Calculated properties

We ran r2SCAN+U+rVV10 on VCdCl4 [#12] and found that its n(Cd 4d) per atom summed over filled states is 10, its band center ε_4d − E_VBM of occupied Cd states is -8.38 eV, its n(V 3d) per atom summed over filled states is 3.6, its band center ε_3d − E_VBM of occupied V states is -0.79 eV, its n(Cl 3p) per atom summed over filled states is 5.6 and its band center ε_3p − E_VBM of occupied Cl states is -3.57 eV. We ran DFT-r2SCAN on ScKFr2F6 [#225] and found that its average electron effective mass is 0.42 m₀. When CuPdCe2Sb4 [#115] is calculated with r2SCAN+rVV10, the Fermi-level density of states g(E_F) in the presence of SOC is 0.67 per eV per atom. When C54 titanium digermanide [#70] is calculated with DFT-r2SCAN, the CIE L* is 77, the CIELAB red-green coordinate a* is 0.00, the b* (CIELAB color) is -3 and the C* (CIELAB color) is 3. When Sn4Zn4La3 [#12] is calculated with DFT-r2SCAN, the electronic DOS at the Fermi energy is 0.31 per eV per atom. When InMgErS4 [#74] is calculated with DFT-HSE06 (remark: 4f levels left out), the calculated min. direct gap is 1.71 eV. When Cu3Li5O6 [#1] is calculated with DFT-r2SCAN, the electron mass 8° off the [1−11] direction is 0.65 m₀, the electron mass 19° off the [1−1−1] direction is 5.1 m₀ and the electron mass 20° off the [11−1] direction is 13 m₀. We ran DFT-r2SCAN on Mg3Ba2Ge4 [#12] and found that its Ge–Ge nearest-neighbor distance is 2.54 angstrom, its minimum Mg–Ge interatomic distance is 2.74 angstrom and its minimum Ba–Ge interatomic distance is 3.42 angstrom. When Ca8Sb5P [#82] is calculated with DFT-HSE06, the calculated energy gap is 0.0 eV. We ran DFT-r2SCAN on Sc6Sb3As2Se [#12] and found that its C46 is -9.5 GPa. We ran DFT-r2SCAN on Ni2GdSiH [#63] and found that its E_f is -0.7 eV atom⁻¹. We ran DFT-r2SCAN on HfNa2Si4O11 [#15] and found that its EFG tensor eigenvalue V_zz for Hf is 16.9 ×10²¹ V/m², its η_Q(Hf) is 0.39, its Hf quadrupolar coupling constant C_Q (absolute value) is 1381 MHz and its highest-frequency Hf NQR line is 291 MHz. We ran r2SCAN+rVV10 on C8H2CrN2O5 [C2/c] and found that its distance to the convex hull is 537 meV atom⁻¹, its E_coh is 5.52 eV atom⁻¹ and its density is 1.78 g/cm^3. When RaAgAmTe3 [Cmcm] is calculated with r2SCAN+rVV10, the magnitude of the Am spin magnetic moment with spin-orbit coupling is 6.03 Bohr magnetons. We ran r2SCAN+rVV10 on CrNi2Te3 [#11] and found that its partial DOS of Ni 3d states at E_F per eV and Ni atom is 0.52, its partial DOS of Cr 3d states at E_F per eV and Cr atom is 0.38, its partial DOS of Te 5s states at E_F per eV and Te atom is 0.008 and its partial DOS of Te 5p states at E_F per eV and Te atom is 0.31. When CuAgBr2 [#8] is calculated with DFT-r2SCAN, the r²SCAN energy gap without spin-orbit interaction is 1.43 eV. We ran DFT-r2SCAN on forsterite (dimagnesium silicate) and found that its C44 is 84.1 GPa, its C55 is 83.8 GPa and its C66 is 69.7 GPa. When Y2Ga3Si2 [C2/m] is calculated with DFT-r2SCAN, the interband contribution to ε_2 at 0.5 eV is 46, the interband contribution to ε_2 at 0.75 eV is 40, the interband contribution to ε_2 at 1 eV is 46, the interband contribution to ε_2 at 1.25 eV is 43, the interband contribution to ε_2 at 1.5 eV is 38 and the interband contribution to ε_2 at 2 eV is 30. When CuPt7Ca2P3 [#119] is calculated with DFT-r2SCAN, the E_f is -0.8 eV atom⁻¹. When Rh3YbB2 [#191] is calculated with DFT-r2SCAN, the average atomic basin volume of ytterbium from Bader analysis is 14.6 Å³, the average atomic basin volume of rhodium from Bader analysis is 16.1 Å³ and the average atomic basin volume of boron from Bader analysis is 7.5 Å³. We ran DFT-HSE06 on CeB3H12 [#226] and found that its calculated energy gap is 4.3 eV. We ran DFT-r2SCAN on BeZrGe [#194] and found that its E_f is -0.7 eV atom⁻¹. When RhRuTiMg [#216] is calculated with DFT-r2SCAN, the C11 is 302 GPa, the C12 is 119 GPa and the C44 is 73.5 GPa. We ran r2SCAN+rVV10 shifted to the HSE06 gap on calcium lanthanum sulphide (CaLa2S4) [#62] and found that its calculated onset–gap separation (E_onset − E_gap) is 0.50 eV, its direct optical absorption onset E_onset at 10 μm⁻¹ is 3.69 eV, its 589 nm absorption coefficient due to k-conserving transitions is 0.00 per μm and its photovoltaic efficiency limit of a 0.5 μm film from direct optical transitions is 3.1 %.